Computed values

Within PBE0-D3(BJ), the gas-phase reaction ZnEt2(SMe2) → ZnEt2 + Me2S is found to have a Zn-S bond length to the leaving ligand in the reactant of 2.822 Å, a Wiberg-Mayer bond order to the leaving group (total) of 0.07, an inverse compliance constant of the breaking bond of 13 N/m, a net Bader charge on the leaving group in the reactant of 0.06 e and an electronic bond dissociation energy without fragment relaxation of 41 kJ mol⁻¹.

Within PBE0-D3(BJ), the gas-phase reaction ZnMe2(SMe2) → ZnMe2 + Me2S is found to have a Zn-S bond length to the leaving ligand in the reactant of 2.801 Å, a Wiberg-Mayer bond order to the leaving group (total) of 0.07, an inverse compliance constant of the breaking bond of 13 N/m, a net Bader charge on the leaving group in the reactant of 0.06 e and an electronic bond dissociation energy without fragment relaxation of 36 kJ mol⁻¹.